DFT results

Within PBEsol against the same mixture, LaCo4B4 (P42/n, No. 86) (compare: mixture) is found to have an energy in PBEsol above the mixture of its competing phases of -113 meV per atom.
Within r2SCAN+rVV10, against HSE06's band edges, substitutional In on the Sn site in ThSnTe3 (Pnma, No. 62) is found to have a defect's donor level, below the conduction-band bottom of 1.23 eV, a defect's acceptor level, above the valence-band top of 0.52 eV and a defect's deepest level, from the nearer band edge of 0.52 eV.